Calculated properties

We ran GGA-PBEsol on a neutral missing Sn atom (VSn) in Sr2PbO4-type cadmium stannate (28-atom cell, from the pure elements) and found that its formation energy is 11.04 eV.